Calculated properties

Crystal & Space group & Case & Method & Remark & Result \\
\hline
rutile SnO$_2$ & P4$_2$/mnm & neutral vacant O site (VO), O-rich case, periodic cell with 24 atoms & SevenNet-0 (machine-learned potential) & - & defect formation energy 4.35 eV \\
θ-Al$_2$O$_3$ (100) surface & - & 17.4 Å slab & PBE0@PBE & - & E$_{vac}$ − E$_{VBM}$ 8.61 eV \\
cubic OsRb$_2$Br$_6$ (111) surface & Fm$\bar{3}$m & 6.0 Å slab & r2SCAN meta-GGA & doubtful: it includes the strain energy of another functional's geometry & surface energy σ 0.08 J m⁻² \\
B2 AlNi & Pm$\bar{3}$m & Hg atom occupying an Al lattice site (HgAl), 1 in every 16 substituted & GGA-PBE & - & mean density of states in a window of roughly ±0.4 eV centred on E$_F$ 0.448 states/eV per atom \\